Simulation summary

With r²SCAN, we obtain for an aluminum atom occupying a nickel lattice site in NiBaS2 (P4/nmm, No. 129) (dopant: Al, 25%) a density of states within about 0.4 eV of the Fermi level of 0.229 states/eV per atom and a spin polarisation near the Fermi level of -51.35 %. Calculations on HfTi2CN2 (010) (Imm2, No. 44) (4.3 Å thick film) with DFT-LDA (remark: doubtful: it includes the strain energy of another functional's geometry) yield a surface energy of 2.00 J/m². Calculations on Ti2PdZn (P4/mmm) (under -1% of biaxial strain in the (001) plane) with GGA-PBEsol yield a lattice constant a of 3.157 Å and a lattice constant c of 6.038 Å. With GGA-PBE, we obtain for Ta substituting for Hf (site 2 of 3) in Hf5TiN6 (P-3m1) (1 in 20) a density of states within about 0.4 eV of the Fermi level of 0.331 states/eV per atom. Calculations on InGa2N3 (P3m1, No. 156) with HSE yield a computed widest gap near the Fermi level of 1.610 eV and a computed gap between filled and empty levels of 1.610 eV. Calculations on ordered Mg0.25Cd0.25Zn0.5O (Amm2, No. 38) with HSEsol yield a computed band gap of 2.19 eV. With GGA-PBEsol, we obtain for Hf4CN3 (Cmmm, No. 65) (remark: doubtful) a density of states within about 0.4 eV of the Fermi level of 0.245 states/eV per atom. Calculations on tetragonal zirconium(IV) oxide (100) (14.3 Å thick film) with GGA-PBEsol yield a computed band gap of 3.44 eV. Experimentally, bulk ZrO2 (tetragonal, P42/nmc) has a band gap of 5.8 eV.